DFT results

Cleavage through a sheet of Ta on Rh sites in the (111) plane of Rh (rhodium) (Fm-3m) (4.0 Ta atoms/nm² (1 per 4 primitive surface cells), charge-neutral supercell, cleaved between atomic layers 2.19 Å apart) was studied in r2SCAN+rVV10 on r2SCAN geometries (remark: not checked against measurements; r2SCAN probably overstates the clean faces' magnetism), where its change in unrelaxed cleavage energy per Ta atom with respect to the pristine crystal equals 0.57 eV, its peak cohesive stress in unrelaxed cleavage, approximated by the stress at r2SCAN's peak-stress opening equals 38.6 GPa and its relative change in maximum cleavage stress with respect to the pristine crystal, estimated at the separation where the r²SCAN traction peaks equals 4.1 %.
Within r2SCAN+rVV10 on r2SCAN geometries, cleavage through a sheet of Ta on Ir sites in the (111) plane of Ir (Fm-3m) (3.91 Ta per nm² or 1 per 4 primitive cells of the plane, neutral cell, cut between atomic planes 2.22 Å apart) (remark: not checked against measurements) is found to have a change in unrelaxed cleavage energy per Ta atom with respect to the pristine crystal of 0.47 eV, a peak cohesive stress in unrelaxed cleavage, approximated by the stress at r2SCAN's peak-stress opening of 46.0 GPa and a relative change in maximum cleavage stress with respect to the pristine crystal, estimated at the separation where the r²SCAN traction peaks of 2.0 %.